* PtSnO4 (space group Pnma, #62), temperature: 300: DFT (r2SCAN) κL along c at 300 K (r2SCAN-BTE) 5.95 W/m-K
* Pb2ZrTiO6 (space group R3m, #160): DFT (r2SCAN) V/N 14 Å^3/atom
* In(TeO3)Br (space group Pnma, #62): r2SCAN+rVV10 bulk elastic modulus 45 GPa
* ZrTaNbON4 (space group Cmc2_1, #36): SCAN enthalpy of formation -1.7 eV per atom